Simulation summary

GaPdMg [P-6m2, hexagonal]
functional: LDA
remark: without LO-TO splitting
ω_max(Γ): 252 cm^-1

LaYO3 [P-3m1], +2% uniaxial strain along [0001]
functional: PET-MAD-S 1.6 (machine-learned potential)
average volume per atom: 15.1 Å³ per atom